Simulation summary

With hybrid DFT (HSE06), we obtain for Y$_6$AlGaC$_2$ [Fm$\bar{3}$m] a ν$_H$ of 0.164, a polycrystalline longitudinal elastic wave velocity v$_l$ of 6.222 km s⁻¹, a transverse wave speed c$_T$ in a polycrystalline solid of 3.943 km s⁻¹ and a θ$_D$ from elastic constants of 453.6 K.
Calculations on BeO$_2$ (beryllium peroxide) [Pa$\bar{3}$] with DFT (LDA) yield a ν$_H$ of 0.185, a polycrystalline longitudinal elastic wave velocity v$_l$ of 11.48 km s⁻¹, a transverse wave speed c$_T$ in a polycrystalline solid of 7.143 km s⁻¹ and a θ$_D$ from elastic constants of 1271 K.